| crystal | symmetry | system | functional | result | experiment |
|---|---|---|---|---|---|
| ZnO | P4₂/mnm | under uniaxial strain of +1.6% in the [001] direction | PBEsol on HSE06 bands with spin–orbit coupling | orientation-averaged electron mobility at 300 K 363.9 cm²/(V s); μ_e along the stress axis at 300 K 417.6 cm²/(V s); average electron mobility perpendicular to the stress at 300 K 337.1 cm²/(V s) | unstrained ZnO (wurtzite, P63mc): electron mobility 200 cm²/(V s) (bulk) |
| ordered Sc₀.₅Al₀.₅N | Pmmn | under uniaxial strain of +3% in the [100] direction | PBEsol on HSE06 bands with spin–orbit coupling | orientation-averaged electron mobility at 300 K 266.3 cm²/(V s); μ_e along the stress axis at 300 K 256.3 cm²/(V s); average electron mobility perpendicular to the stress at 300 K 271.3 cm²/(V s); isotropically averaged hole mobility (T = 300 K) 159.0 cm²/(V s); 300 K mobility of holes in the loading direction 64.77 cm²/(V s); average hole mobility perpendicular to the stress at 300 K 206.1 cm²/(V s) | - |